Relaxed structures from a DFT study of N2O adsorbed on Ru(0001) precovered with 2.5 acac per nm²

They can include metastable forms and reference structures, such as a clean host or a free molecule. Learned potentials proposed many of the starting structures, and made any amorphous part.

A slab (C20H28N2O9Ru100), relaxed in rev-vdW-DF2 with the first 50 atoms held:
159
Lattice="13.5531 0 0 -6.7765 11.7373 0 0 0 25" pbc="T T F"
Ru 0 1.565 6
Ru 2.711 1.565 6
Ru 5.421 1.565 6
Ru 8.132 1.565 6
Ru 10.842 1.565 6
Ru -1.355 3.912 6
Ru 1.355 3.912 6
Ru 4.066 3.912 6
Ru 6.777 3.912 6
Ru 9.487 3.912 6
Ru -2.711 6.26 6
Ru 0 6.26 6
Ru 2.711 6.26 6
Ru 5.421 6.26 6
Ru 8.132 6.26 6
Ru -4.066 8.607 6
Ru -1.355 8.607 6
Ru 1.355 8.607 6
Ru 4.066 8.607 6
Ru 6.776 8.607 6
Ru -5.421 10.955 6
Ru -2.711 10.955 6
Ru 0 10.955 6
Ru 2.711 10.955 6
Ru 5.421 10.955 6
Ru 1.355 0.782 8.138
Ru 4.066 0.782 8.138
Ru 6.777 0.782 8.138
Ru 9.487 0.782 8.138
Ru 12.198 0.782 8.138
Ru 0 3.13 8.138
Ru 2.711 3.13 8.138
Ru 5.421 3.13 8.138
Ru 8.132 3.13 8.138
Ru 10.843 3.13 8.138
Ru -1.355 5.477 8.138
Ru 1.355 5.477 8.138
Ru 4.066 5.477 8.138
Ru 6.777 5.477 8.138
Ru 9.487 5.477 8.138
Ru -2.711 7.825 8.138
Ru 0 7.825 8.138
Ru 2.711 7.825 8.138
Ru 5.421 7.825 8.138
Ru 8.132 7.825 8.138
Ru -4.066 10.172 8.138
Ru -1.355 10.172 8.138
Ru 1.355 10.172 8.138
Ru 4.066 10.172 8.138
Ru 6.777 10.172 8.138
Ru 8.129 1.557 10.227
Ru -2.701 10.95 10.243
Ru 10.838 1.545 10.281
Ru -0.003 1.57 10.296
Ru 2.695 1.566 10.267
Ru 5.42 1.578 10.284
Ru -1.35 3.917 10.283
Ru 1.35 3.903 10.279
Ru 4.069 3.912 10.268
Ru 6.769 3.923 10.287
Ru 9.481 3.916 10.279
Ru -0.006 6.247 10.284
Ru -2.706 6.263 10.298
Ru 2.717 6.254 10.277
Ru 5.421 6.256 10.282
Ru 8.136 6.256 10.27
Ru -4.062 8.61 10.28
Ru -1.369 8.604 10.273
Ru 1.357 8.589 10.277
Ru 4.056 8.616 10.274
Ru 6.775 8.606 10.262
Ru -0.004 10.93 10.258
Ru -5.42 10.959 10.274
Ru 2.706 10.955 10.29
Ru 5.42 10.957 10.274
Ru 6.689 0.696 12.321
Ru 4.086 0.772 12.307
Ru 12.176 0.753 12.314
Ru 2.759 3.102 12.314
Ru 8.115 3.14 12.337
Ru 10.84 3.101 12.332
Ru 4.076 5.432 12.308
Ru 1.387 5.453 12.341
Ru 9.49 5.456 12.33
Ru -0.037 7.829 12.348
Ru 2.719 7.807 12.329
Ru 8.104 7.812 12.315
Ru 5.408 7.851 12.337
Ru -1.352 10.191 12.3
Ru 6.756 10.187 12.295
Ru 1.355 0.752 12.384
Ru 9.468 0.795 12.361
Ru 0.015 3.103 12.424
Ru 5.438 3.089 12.423
Ru -1.36 5.461 12.359
Ru 6.751 5.481 12.446
Ru -2.732 7.874 12.38
Ru -4.08 10.191 12.391
Ru 1.337 10.153 12.385
Ru 4.07 10.207 12.361
N 7.941 1.515 13.648
H -0.28 7.252 14.161
H 10.365 3.072 14.307
O 7.939 7.51 14.33
O 1.655 0.474 14.428
N 7.533 2.583 14.367
O 6.13 2.669 14.373
O -1.308 5.167 14.413
O 1.554 5.263 14.435
H 9.831 5.544 14.414
C 7.716 6.196 14.414
O 5.258 7.794 14.434
O 2.534 7.964 14.354
C 1.46 8.719 14.414
C -1.095 3.864 14.485
O -2.857 8.148 14.512
C -4.533 9.895 14.473
O 3.945 10.462 14.48
C -4.157 11.292 14.508
C 0.212 3.275 14.64
C 6.359 5.695 14.618
C 1.566 10.163 14.589
H 4.335 0.922 14.733
H -5.604 9.753 14.692
C 1.429 4.026 14.774
C 0.188 8.045 14.852
H 0.246 2.26 15.044
C 11.29 3.031 14.962
H 3.535 3.613 15.049
C 8.874 5.425 14.997
C 5.375 6.681 15.017
C 2.84 10.704 15.037
H 11.554 1.979 15.12
H 8.64 4.367 15.142
H 6.281 4.708 15.084
C -3.704 8.845 15.121
H 0.694 10.631 15.058
C 3.898 0.006 15.179
H -0.598 8.743 15.154
H -2.106 10.961 15.169
C 2.569 3.406 15.539
H 2.429 2.327 15.658
H 0.443 7.351 15.674
H 10.916 3.477 15.903
H 3.483 6.259 15.863
H 9.024 0.751 16.038
H 9.142 5.893 15.963
H 3.657 0.265 16.23
C 4.511 6.442 16.221
C 2.836 11.581 16.257
H 10.637 0.123 16.53
H 2.598 3.886 16.534
C -3.828 8.677 16.608
H 4.858 5.595 16.825
H 4.476 7.363 16.822
H -4.884 8.509 16.868
H -3.211 7.84 16.96
H -3.516 9.605 17.116
H 2.345 11.073 17.102

A slab (C20H28N2O9Ru100), relaxed in rev-vdW-DF2 with the first 50 atoms held:
159
Lattice="13.5531 0 0 -6.7765 11.7373 0 0 0 25" pbc="T T F"
Ru 0 1.565 6
Ru 2.711 1.565 6
Ru 5.421 1.565 6
Ru 8.132 1.565 6
Ru 10.842 1.565 6
Ru -1.355 3.912 6
Ru 1.355 3.912 6
Ru 4.066 3.912 6
Ru 6.777 3.912 6
Ru 9.487 3.912 6
Ru -2.711 6.26 6
Ru 0 6.26 6
Ru 2.711 6.26 6
Ru 5.421 6.26 6
Ru 8.132 6.26 6
Ru -4.066 8.607 6
Ru -1.355 8.607 6
Ru 1.355 8.607 6
Ru 4.066 8.607 6
Ru 6.776 8.607 6
Ru -5.421 10.955 6
Ru -2.711 10.955 6
Ru 0 10.955 6
Ru 2.711 10.955 6
Ru 5.421 10.955 6
Ru 1.355 0.782 8.138
Ru 4.066 0.782 8.138
Ru 6.777 0.782 8.138
Ru 9.487 0.782 8.138
Ru 12.198 0.782 8.138
Ru 0 3.13 8.138
Ru 2.711 3.13 8.138
Ru 5.421 3.13 8.138
Ru 8.132 3.13 8.138
Ru 10.843 3.13 8.138
Ru -1.355 5.477 8.138
Ru 1.355 5.477 8.138
Ru 4.066 5.477 8.138
Ru 6.777 5.477 8.138
Ru 9.487 5.477 8.138
Ru -2.711 7.825 8.138
Ru 0 7.825 8.138
Ru 2.711 7.825 8.138
Ru 5.421 7.825 8.138
Ru 8.132 7.825 8.138
Ru -4.066 10.172 8.138
Ru -1.355 10.172 8.138
Ru 1.355 10.172 8.138
Ru 4.066 10.172 8.138
Ru 6.777 10.172 8.138
Ru 5.435 1.57 10.231
Ru 0.001 1.567 10.288
Ru 2.692 1.56 10.286
Ru 8.125 1.567 10.302
Ru 10.843 1.569 10.283
Ru -1.353 3.91 10.309
Ru 1.371 3.913 10.291
Ru 4.06 3.903 10.28
Ru 6.8 3.928 10.253
Ru 9.505 3.915 10.28
Ru -2.715 6.259 10.268
Ru 0.021 6.255 10.265
Ru 2.711 6.268 10.276
Ru 5.418 6.26 10.265
Ru 8.133 6.262 10.272
Ru -4.059 8.61 10.268
Ru -1.35 8.607 10.267
Ru 1.367 8.615 10.295
Ru 4.067 8.604 10.27
Ru 6.777 8.601 10.272
Ru -2.71 10.944 10.269
Ru -5.418 10.95 10.276
Ru 0.003 10.964 10.289
Ru 2.704 10.954 10.283
Ru 5.423 10.952 10.279
Ru 9.456 0.75 12.341
Ru 4.048 0.759 12.322
Ru 12.189 0.767 12.34
Ru 5.454 3.193 12.309
Ru -1.319 5.519 12.326
Ru 1.371 5.465 12.316
Ru 6.758 5.472 12.309
Ru -2.713 7.835 12.315
Ru 0.002 7.81 12.312
Ru 5.426 7.796 12.341
Ru 8.139 7.829 12.303
Ru -4.042 10.147 12.308
Ru 6.785 10.138 12.337
Ru 1.345 10.213 12.321
Ru 4.033 10.182 12.321
Ru 1.357 0.742 12.399
Ru 6.766 0.771 12.394
Ru 2.772 3.091 12.409
Ru 10.853 3.145 12.356
Ru 0.041 3.166 12.369
Ru 8.151 3.162 12.398
Ru 4.077 5.449 12.352
Ru 9.479 5.517 12.352
Ru -1.346 10.134 12.368
Ru 2.687 7.834 12.468
N 5.358 1.722 13.66
O -1.341 7.074 13.997
H -0.436 3.469 14.246
H 9.85 0.477 14.32
O 5.072 7.853 14.338
O 12.359 0.739 14.394
N 4.221 1.481 14.36
O 3.395 2.611 14.361
O 10.654 3.146 14.411
O 9.338 5.598 14.438
C 3.822 8.319 14.395
O -1.198 10.016 14.427
O 7.004 10.041 14.424
H 4.346 10.459 14.443
C 0.002 1.275 14.482
C 9.447 2.643 14.53
O 3.885 5.365 14.461
C 1.206 0.493 14.611
C 8.259 3.451 14.604
C 2.683 7.406 14.629
C 8.273 4.893 14.671
C -5.564 10.801 14.75
C 0.077 2.709 14.931
H 2.067 1.021 15.022
C 9.361 1.221 15.015
H 7.365 2.968 15.008
H 6.984 6.611 15.019
C 3.734 9.701 15
C 3.067 6.086 15.086
H -4.185 9.176 15.109
H 2.7 10.051 15.114
H 8.334 0.899 15.224
H 1.102 3.027 15.153
H 1.841 7.859 15.163
H 6.18 5.026 15.281
C -1.293 7.105 15.316
C 7.126 5.579 15.369
C -4.422 10.176 15.507
H -3.536 10.822 15.49
H -2.173 5.178 15.565
C -1.096 9.618 15.621
H -0.407 5.22 15.687
H -0.582 2.817 15.811
H 10.005 1.124 15.909
C -1.327 5.761 15.965
H 4.242 9.674 15.984
C -1.169 8.267 16.063
H -1.316 11.635 16.324
C 2.61 5.601 16.434
H 7.397 5.629 16.443
H 2.695 4.508 16.488
H -4.75 10.048 16.555
C -0.841 10.699 16.649
H 1.585 5.931 16.652
H 0.246 10.88 16.714
H -1.388 5.826 17.058
H -1.118 8.123 17.143
H 3.264 6.043 17.206
H -1.195 10.416 17.65

A slab (C20H28N2O9Ru100), relaxed in rev-vdW-DF2 with the first 50 atoms held:
159
Lattice="13.5531 0 0 -6.7765 11.7373 0 0 0 25" pbc="T T F"
Ru 0 1.565 6
Ru 2.711 1.565 6
Ru 5.421 1.565 6
Ru 8.132 1.565 6
Ru 10.842 1.565 6
Ru -1.355 3.912 6
Ru 1.355 3.912 6
Ru 4.066 3.912 6
Ru 6.777 3.912 6
Ru 9.487 3.912 6
Ru -2.711 6.26 6
Ru 0 6.26 6
Ru 2.711 6.26 6
Ru 5.421 6.26 6
Ru 8.132 6.26 6
Ru -4.066 8.607 6
Ru -1.355 8.607 6
Ru 1.355 8.607 6
Ru 4.066 8.607 6
Ru 6.776 8.607 6
Ru -5.421 10.955 6
Ru -2.711 10.955 6
Ru 0 10.955 6
Ru 2.711 10.955 6
Ru 5.421 10.955 6
Ru 1.355 0.782 8.138
Ru 4.066 0.782 8.138
Ru 6.777 0.782 8.138
Ru 9.487 0.782 8.138
Ru 12.198 0.782 8.138
Ru 0 3.13 8.138
Ru 2.711 3.13 8.138
Ru 5.421 3.13 8.138
Ru 8.132 3.13 8.138
Ru 10.843 3.13 8.138
Ru -1.355 5.477 8.138
Ru 1.355 5.477 8.138
Ru 4.066 5.477 8.138
Ru 6.777 5.477 8.138
Ru 9.487 5.477 8.138
Ru -2.711 7.825 8.138
Ru 0 7.825 8.138
Ru 2.711 7.825 8.138
Ru 5.421 7.825 8.138
Ru 8.132 7.825 8.138
Ru -4.066 10.172 8.138
Ru -1.355 10.172 8.138
Ru 1.355 10.172 8.138
Ru 4.066 10.172 8.138
Ru 6.777 10.172 8.138
Ru 5.425 1.569 10.236
Ru 0.005 1.576 10.27
Ru 2.696 1.564 10.286
Ru 8.126 1.565 10.278
Ru 10.845 1.563 10.272
Ru -1.347 3.912 10.291
Ru 1.359 3.903 10.288
Ru 4.056 3.914 10.267
Ru 6.806 3.921 10.272
Ru 9.501 3.91 10.286
Ru -2.7 6.266 10.289
Ru 0.005 6.26 10.284
Ru 2.711 6.269 10.267
Ru 5.43 6.258 10.272
Ru 8.14 6.258 10.273
Ru -4.064 8.608 10.271
Ru -1.347 8.597 10.287
Ru 1.351 8.604 10.277
Ru 4.067 8.607 10.278
Ru 6.764 8.598 10.271
Ru -2.723 10.947 10.266
Ru -5.426 10.955 10.274
Ru 0.007 10.96 10.278
Ru 2.71 10.956 10.274
Ru 5.417 10.954 10.272
Ru 4.044 0.773 12.326
Ru 12.229 0.771 12.325
Ru 0.034 3.137 12.33
Ru 10.875 3.117 12.325
Ru 5.434 3.214 12.304
Ru 1.426 5.47 12.346
Ru 4.063 5.463 12.294
Ru -2.719 7.85 12.337
Ru 2.713 7.838 12.307
Ru 8.125 7.839 12.319
Ru -4.079 10.179 12.301
Ru 1.352 10.174 12.3
Ru 6.761 10.151 12.326
Ru 6.753 0.776 12.357
Ru 9.468 0.773 12.369
Ru 2.779 3.115 12.409
Ru 8.159 3.098 12.362
Ru -1.332 5.466 12.355
Ru 6.767 5.459 12.377
Ru 9.507 5.465 12.357
Ru 0.046 7.828 12.43
Ru 5.393 7.799 12.351
Ru -1.351 10.189 12.36
Ru 4.008 10.179 12.369
Ru 1.363 0.763 12.457
N 5.379 1.751 13.655
H 10.122 5.668 14.145
H -1.828 10.788 14.212
O 12.604 0.742 14.326
O 8.01 7.655 14.347
C 0.315 1.183 14.416
N 4.258 1.536 14.363
O 3.449 2.688 14.372
O 8.238 2.717 14.414
H 10.901 3.499 14.42
H 1.635 5.038 14.373
O -1.118 5.617 14.436
C 7.958 6.347 14.409
O -2.603 8.067 14.411
O 6.856 10.017 14.422
C 9.226 0.519 14.51
C 9.317 1.958 14.544
O 5.127 7.449 14.458
C -1.423 8.616 14.544
O 3.909 10.36 14.477
H 8.189 0.145 14.629
C 1.417 0.228 14.601
H -0.124 3.334 14.551
C 6.697 5.631 14.577
C -0.094 6.432 14.56
C -0.201 7.861 14.634
C 9.206 5.645 14.848
H 6.801 4.64 15.029
C 5.506 6.356 14.973
H 0.66 8.388 15.05
C -1.398 10.053 14.978
C -5.77 10.639 15.007
H 2.301 0.635 15.095
C 0.443 2.532 15.088
C 10.542 2.651 15.069
C 1.196 5.828 15.053
C 3.406 11.299 15.13
H 11.379 1.967 15.213
H 1.49 2.826 15.208
H 9.004 4.623 15.164
H 1.968 6.584 15.234
H -0.41 10.408 15.289
H 9.673 6.253 15.644
H 4.221 4.818 15.697
H -2.13 10.188 15.793
H -4.389 9.291 15.866
H 10.278 3.157 16.016
H 0.986 5.263 15.979
H -0.048 2.472 16.08
C 4.678 5.754 16.074
C -5.159 10.001 16.22
H 3.893 6.45 16.388
C 3.657 11.338 16.608
H 7.633 9.404 16.742
H 10.799 0.594 16.909
H 5.309 5.478 16.932
H 4.387 10.569 16.887
H -4.702 10.738 16.893
H 2.709 11.173 17.15

A slab (C20H28N2O9Ru100), relaxed in rev-vdW-DF2 with the first 50 atoms held:
159
Lattice="13.5531 0 0 -6.7765 11.7373 0 0 0 25" pbc="T T F"
Ru 0 1.565 6
Ru 2.711 1.565 6
Ru 5.421 1.565 6
Ru 8.132 1.565 6
Ru 10.842 1.565 6
Ru -1.355 3.912 6
Ru 1.355 3.912 6
Ru 4.066 3.912 6
Ru 6.777 3.912 6
Ru 9.487 3.912 6
Ru -2.711 6.26 6
Ru 0 6.26 6
Ru 2.711 6.26 6
Ru 5.421 6.26 6
Ru 8.132 6.26 6
Ru -4.066 8.607 6
Ru -1.355 8.607 6
Ru 1.355 8.607 6
Ru 4.066 8.607 6
Ru 6.776 8.607 6
Ru -5.421 10.955 6
Ru -2.711 10.955 6
Ru 0 10.955 6
Ru 2.711 10.955 6
Ru 5.421 10.955 6
Ru 1.355 0.782 8.138
Ru 4.066 0.782 8.138
Ru 6.777 0.782 8.138
Ru 9.487 0.782 8.138
Ru 12.198 0.782 8.138
Ru 0 3.13 8.138
Ru 2.711 3.13 8.138
Ru 5.421 3.13 8.138
Ru 8.132 3.13 8.138
Ru 10.843 3.13 8.138
Ru -1.355 5.477 8.138
Ru 1.355 5.477 8.138
Ru 4.066 5.477 8.138
Ru 6.777 5.477 8.138
Ru 9.487 5.477 8.138
Ru -2.711 7.825 8.138
Ru 0 7.825 8.138
Ru 2.711 7.825 8.138
Ru 5.421 7.825 8.138
Ru 8.132 7.825 8.138
Ru -4.066 10.172 8.138
Ru -1.355 10.172 8.138
Ru 1.355 10.172 8.138
Ru 4.066 10.172 8.138
Ru 6.777 10.172 8.138
Ru 0.014 1.573 10.275
Ru 2.711 1.56 10.259
Ru 5.433 1.565 10.284
Ru 8.126 1.566 10.252
Ru 10.852 1.573 10.256
Ru -1.355 3.913 10.327
Ru 1.339 3.903 10.28
Ru 4.063 3.906 10.276
Ru 6.759 3.916 10.257
Ru 9.487 3.909 10.265
Ru -2.708 6.262 10.278
Ru -0.008 6.26 10.289
Ru 2.716 6.258 10.281
Ru 5.414 6.266 10.271
Ru 8.12 6.272 10.261
Ru -4.064 8.612 10.284
Ru -1.362 8.608 10.278
Ru 1.358 8.599 10.287
Ru 4.068 8.597 10.28
Ru 6.771 8.606 10.289
Ru -5.412 10.949 10.254
Ru 2.7 10.949 10.259
Ru -2.72 10.962 10.267
Ru 0.007 10.956 10.276
Ru 5.43 10.957 10.269
Ru 4.094 0.798 12.312
Ru 9.511 0.789 12.324
Ru 12.175 0.774 12.291
Ru 2.747 3.093 12.301
Ru 5.416 3.111 12.313
Ru 8.161 3.178 12.334
Ru 4.083 5.431 12.342
Ru 6.817 5.475 12.302
Ru 9.435 5.499 12.304
Ru 0 7.837 12.343
Ru 2.744 7.811 12.338
Ru 8.129 7.824 12.315
Ru -1.378 10.201 12.312
Ru 4.1 10.209 12.325
Ru 6.786 10.182 12.303
Ru 1.336 0.788 12.445
Ru 6.782 0.782 12.429
Ru 0.004 3.076 12.394
Ru 10.761 3.118 12.368
Ru 1.37 5.441 12.357
Ru -1.39 5.476 12.403
Ru -2.727 7.837 12.363
Ru -4.07 10.205 12.38
Ru 1.358 10.186 12.35
Ru 5.468 7.809 12.471
O 9.226 2.809 14.101
H 2.003 5.55 14.148
C 9.073 1.42 14.344
O 3.088 7.779 14.342
C 0.739 0.209 14.447
C 1.172 1.643 14.434
O 0.192 2.58 14.415
O 0.02 7.668 14.382
C 4.339 8.228 14.426
O 1.279 10.425 14.367
H 3.863 10.385 14.367
C 7.628 1.051 14.492
O 4.358 5.235 14.457
C -0.095 6.37 14.481
O -2.738 7.706 14.457
O -4.242 10.353 14.505
C -1.382 5.713 14.597
C 0.426 11.428 14.565
C -2.616 6.447 14.716
C 5.471 7.34 14.676
H -1.36 10.179 14.721
H 13.238 0.151 14.759
H 2.83 2.998 14.858
C 1.119 5.59 14.889
H 6.985 1.795 14.986
H -1.376 4.709 15.026
C 5.283 5.944 14.973
C 4.434 9.627 14.976
H 8.835 6.215 15.087
H 5.466 9.968 15.113
C -5.193 10.928 15.093
H 11.032 1.162 15.241
H 3.174 1.287 15.222
C 2.389 2.057 15.237
H 0.883 4.568 15.202
H 6.329 7.805 15.168
C -0.861 11.025 15.244
H 5.211 0.125 15.334
H 9.773 4.688 15.299
H 6.869 4.59 15.412
C 9.787 5.78 15.426
C 9.969 1.016 15.497
H 1.648 6.171 15.664
H 3.02 11.709 15.779
H 3.888 9.652 15.938
C 6.175 5.25 15.965
H -0.614 10.632 16.247
H 2.083 2.242 16.286
H 9.728 1.654 16.37
H 9.902 6.001 16.504
C -5.437 10.568 16.531
H 5.558 4.603 16.605
H 6.76 5.946 16.579
H 7.041 10.434 16.726
H -4.881 9.66 16.795
H -5.11 11.4 17.178
O -0.541 1.429 17.324
N -1.032 2.512 17.301
N -1.504 3.543 17.288

A slab (C20H28N2O9Ru100), relaxed in rev-vdW-DF2 with the first 50 atoms held:
159
Lattice="13.5531 0 0 -6.7765 11.7373 0 0 0 25" pbc="T T F"
Ru 0 1.565 6
Ru 2.711 1.565 6
Ru 5.421 1.565 6
Ru 8.132 1.565 6
Ru 10.842 1.565 6
Ru -1.355 3.912 6
Ru 1.355 3.912 6
Ru 4.066 3.912 6
Ru 6.777 3.912 6
Ru 9.487 3.912 6
Ru -2.711 6.26 6
Ru 0 6.26 6
Ru 2.711 6.26 6
Ru 5.421 6.26 6
Ru 8.132 6.26 6
Ru -4.066 8.607 6
Ru -1.355 8.607 6
Ru 1.355 8.607 6
Ru 4.066 8.607 6
Ru 6.776 8.607 6
Ru -5.421 10.955 6
Ru -2.711 10.955 6
Ru 0 10.955 6
Ru 2.711 10.955 6
Ru 5.421 10.955 6
Ru 1.355 0.782 8.138
Ru 4.066 0.782 8.138
Ru 6.777 0.782 8.138
Ru 9.487 0.782 8.138
Ru 12.198 0.782 8.138
Ru 0 3.13 8.138
Ru 2.711 3.13 8.138
Ru 5.421 3.13 8.138
Ru 8.132 3.13 8.138
Ru 10.843 3.13 8.138
Ru -1.355 5.477 8.138
Ru 1.355 5.477 8.138
Ru 4.066 5.477 8.138
Ru 6.777 5.477 8.138
Ru 9.487 5.477 8.138
Ru -2.711 7.825 8.138
Ru 0 7.825 8.138
Ru 2.711 7.825 8.138
Ru 5.421 7.825 8.138
Ru 8.132 7.825 8.138
Ru -4.066 10.172 8.138
Ru -1.355 10.172 8.138
Ru 1.355 10.172 8.138
Ru 4.066 10.172 8.138
Ru 6.777 10.172 8.138
Ru 2.703 1.565 10.248
Ru 8.131 6.257 10.249
Ru 0.001 1.55 10.29
Ru 5.426 1.559 10.262
Ru 8.14 1.568 10.28
Ru 10.845 1.558 10.286
Ru -1.35 3.904 10.272
Ru 1.359 3.907 10.271
Ru 4.059 3.908 10.267
Ru 6.786 3.914 10.274
Ru 9.477 3.903 10.274
Ru -2.707 6.256 10.284
Ru -0.009 6.253 10.264
Ru 2.722 6.258 10.257
Ru 5.426 6.272 10.257
Ru -4.068 8.598 10.276
Ru -1.363 8.611 10.275
Ru 1.354 8.597 10.272
Ru 4.065 8.608 10.325
Ru 6.762 8.587 10.282
Ru -2.707 10.95 10.262
Ru -0.016 10.948 10.279
Ru 2.716 10.948 10.292
Ru 5.416 10.945 10.283
Ru -5.418 10.953 10.276
Ru 1.381 0.76 12.312
Ru 6.772 0.819 12.297
Ru 9.475 0.798 12.345
Ru 0.013 3.119 12.34
Ru 5.416 3.111 12.288
Ru 10.825 3.145 12.331
Ru 1.359 5.471 12.329
Ru 4.057 5.461 12.295
Ru 9.501 5.508 12.3
Ru -2.739 7.814 12.321
Ru 0.034 7.81 12.327
Ru 2.661 7.795 12.35
Ru 8.157 7.828 12.315
Ru -4.078 10.112 12.31
Ru 6.824 10.127 12.338
Ru 4.083 0.741 12.405
Ru 12.216 0.765 12.358
Ru 2.75 3.106 12.382
Ru 8.109 3.155 12.395
Ru 6.78 5.444 12.422
Ru -1.356 5.467 12.393
Ru 5.425 7.764 12.406
Ru -1.394 10.188 12.387
Ru 1.33 10.172 12.367
Ru 4.078 10.158 12.409
O 0.925 7.395 14.147
H 0.599 10.219 14.118
C 3.136 0.352 14.327
C 4.659 0.212 14.41
O 9.369 0.617 14.402
O 12.194 0.574 14.431
O -0.087 3.291 14.358
O 7.975 3.717 14.393
C 7.454 4.954 14.418
C 5.943 5.074 14.376
C 0.788 6.019 14.361
O -1.645 10.693 14.392
O 2.729 2.706 14.479
H 10.749 2.945 14.454
C -1.002 4.231 14.54
C -0.645 5.612 14.498
O 5.301 7.378 14.537
H 7.317 10.325 14.48
C 2.698 11.05 14.489
C 3.972 10.371 14.603
C 5.246 11.031 14.616
H -4.09 11.128 14.634
H 5.49 4.113 14.675
C 2.505 1.528 14.912
H 9.255 6.06 14.918
C 1.475 10.279 14.879
H 6.479 1.228 15.038
H -1.314 6.328 14.996
H 3.954 9.359 15.015
C 11.247 3.727 15.096
C 5.358 6.226 15.063
H 2.756 5.862 15.175
H 1.674 9.253 15.208
C 6.428 10.275 15.165
C 5.424 1.125 15.348
H 10.522 4.516 15.306
C 8.221 5.939 15.28
H 7.757 6.936 15.265
H 4.983 2.129 15.395
C 1.737 5.546 15.434
H 6.2 9.226 15.379
H 1.719 4.455 15.524
H 0.927 10.85 15.646
H 0.585 1.408 15.81
H 11.461 3.151 16.015
C 1.642 1.397 16.133
H 6.759 10.798 16.079
H 8.26 5.561 16.32
H 5.41 0.678 16.36
H 1.459 6.01 16.402
C 4.95 6.081 16.5
H 1.854 0.472 16.686
H 4.474 5.107 16.681
H 1.79 2.273 16.78
H 4.28 6.893 16.809
O -4.242 9.336 16.799
H 5.861 6.121 17.124
N -5.048 8.77 17.465
N 7.732 8.227 18.096
